MgSc2SnO6(10-10) [P-3m1] (slab thickness = 11.6 Å) was studied in HSEsol, where its theoretical bandgap energy equals 2.68 eV.
Within OFR2, Sr2CdAg4Ga3 [P-4m2] is found to have a near-Fermi-level density of states (DOS, window half-width ≈ 0.4 eV) of 0.517 states/eV per atom.
FeBiO4(110) [I4_1md] (slab thickness = 4.8 Å) was studied in PBEsol+DMFT, where its largest screened d-shell local moment in the paramagnetic phase equals 2.733 Bohr magnetons and its largest instantaneous d-shell magnetic moment equals 3.034 Bohr magnetons.
Within r2SCAN+SOC, P on the N site in Ta5MoN6 [P-6] (with 16.7% phosphorus) is found to have a near-Fermi-level density of states (DOS, window half-width ≈ 0.4 eV) of 0.293 states/eV per atom.
A (110) thin film of PdNiCu4 (ca. 9 Å thick, outermost copper exchanged for silver) was studied in DFT-PBEsol (remark: doubtful), where its near-Fermi-level density of states (DOS, window half-width ≈ 0.2 eV) equals 0.516 states/eV per atom.
Within HSEsol, SrIrSi [P4/nmm] is found to have a theoretical bandgap energy of 0.00 eV.
Within DFT-r2SCAN, the (110) surface of Ag8Ga [I4/mmm] (12.1 Å film) is found to have a mean nearest-neighbour distance of 2.834 Å, a slab thickness between the outermost nuclei of 10.05 Å and a smallest interatomic separation of 2.804 Å.
FePd2Ni6(100) [C2/m] (slab thickness = 10.2 Å) was studied in DFT-r2SCAN, where its near-Fermi-level density of states (DOS, window half-width ≈ 0.2 eV) equals 1.005 states/eV per atom, its spin polarisation of the electronic states near the Fermi level equals -69.62 % and its largest local spin magnetic moment μ_spin equals 3.261 Bohr magnetons.
Within DFT-HSE06, a neutral O interstitial in Nb2Rh3Ni3 [Pmmm] (32-atom cell) is found to have a near-Fermi-level density of states (DOS, window half-width ≈ 0.4 eV) of 0.357 states/eV per atom.
Hf on the Zr site in ZrCu2Sn [P6_3/mmc] (1 of 8 replaced) was studied in SevenNet-l3i5 (machine-learned potential), where its substitutional energy equals 0.32 eV.
MgAl11N8As4 [P3m1] (far configuration) was studied in OFR2 (remark: doubtful: it includes the strain energy of another functional's geometry), where its defect–defect interaction energy (negative if attractive) equals -0.148 eV.
A neutral Al-on-Co antisite defect in CoGa4Al [I4/mcm] (periodic cell with 24 atoms) was studied in DFT-HSE06, where its near-Fermi-level density of states (DOS, window half-width ≈ 0.4 eV) equals 0.224 states/eV per atom.
Within rev-vdW-DF2, Pt on the vanadium site in VCo3 [Pm-3m] (1 of 8 replaced) (remark: doubtful: it includes the strain energy of another functional's geometry) is found to have a substitutional energy of 1.96 eV.
ZnAlPS(11-20) [R3m] (slab thickness = 5.7 Å) was studied in DFT (LDA) (remark: doubtful: it includes the strain energy of another functional's geometry), where its surface energy equals 0.90 J m-2.
Ga on the Ge site (site 2 of 9) in ordered Sn0.125Ge0.5625Si0.3125 [Cm] (1 of 27 replaced) was studied in GFN1-xTB (tight binding), where its near-Fermi-level density of states (DOS, window half-width ≈ 0.4 eV) equals 0.128 states/eV per atom.
Within DFT-r2SCAN, Nb4AlB [P4/mcc] is found to have a V/N of 15.5 Å³/atom.
Vanadium on the W site in W4Mo5 [I4/mmm] (with 25% vanadium) was studied in DFT-HSE06, where its near-Fermi-level density of states (DOS, window half-width ≈ 0.4 eV) equals 0.385 states/eV per atom.
Within DFT-r2SCAN, a neutral Ca-on-Rh antisite defect in CaRh2B2 [Fddd] (periodic cell with 30 atoms) is found to have an average outward displacement of the defect's nearest neighbors of 0.301 Å and a maximum change in position of a host atom of 0.688 Å.
Within r2SCAN+rVV10, the (010) surface of AgCoF4 [Cmmm] (10.9 Å film) (remark: not the ground state) is found to have an ionization potential of 7.36 eV.
Nb substituting for U in UH2O4 [Cmce] (1 in 8) was studied in PBEsol+U+D3(BJ)-ATM, where its M_tot per cell equals 0.985 Bohr magnetons and its largest local spin magnetic moment μ_spin equals 0.123 Bohr magnetons.
Within DFT-r2SCAN, As on the P site in U2PN2 [P-3m1] (1 of 6 replaced) (remark: doubtful: it includes the strain energy of another functional's geometry) is found to have a substitutional energy of 0.24 eV.
Within DFT-HSE06, Y3Pd(100) [Pnma] (slab thickness = 10.4 Å) is found to have a vacuum work function of 2.76 eV.
Within DFT-r2SCAN, Sc8Au6InSn [C2/m] is found to have a V/N of 20.3 Å³/atom.
Within DFT-r2SCAN, Pd5AuSb [P4/mmm] is found to have a near-Fermi-level density of states (DOS, window half-width ≈ 0.4 eV) of 0.505 states/eV per atom.
Ba3TaN3 [Cmcm] was studied in DFT-r2SCAN, where its hole effective mass mh* harmonically averaged over directions equals 0.969 mₑ.
ordered Mg0.5Cd0.5Te(110) [Pmc2_1] (slab thickness = 15.8 Å) was studied in DFT-r2SCAN, where its CBM depth below vacuum equals 3.59 eV.
Within DFT-r2SCAN, Sb on the S site (site 3 of 3) in a sheet of ordered PtS1.5Se0.5 (1 of 18 replaced) (remark: doubtful) is found to have a vacuum work function of 6.12 eV.
A neutral Li interstitial in Hf4S3Se4Te [Pm] (24-atom cell) was studied in HSE06+D3(BJ), where its theoretical width of the largest electronic gap close to EF equals 0.463 eV and its theoretical E_LUMO − E_HOMO equals 0.000 eV.
BaHAt(100) [P4/nmm] (slab thickness = 9.4 Å) was studied in DFT-PBEsol, where its CBM depth below vacuum equals 1.68 eV.
Within optB86b-vdW, LiTiIrSi [F-43m] is found to have a theoretical width of the largest electronic gap close to EF of 0.972 eV and a theoretical E_LUMO − E_HOMO of 0.972 eV.
Au2AgZn(110) [P4/mmm] (slab thickness = 10.4 Å) was studied in rVV10 (remark: doubtful: it includes the strain energy of another functional's geometry), where its surface energy equals 0.96 J m-2.
A neutral Pt vacancy (site 3 of 3) in Sc2Pt8As [P4/mmm] (33-atom supercell, referenced to the pure elements) was studied in rev-vdW-DF2 (remark: doubtful: it includes the strain energy of another functional's geometry), where its energy of formation equals 1.19 eV.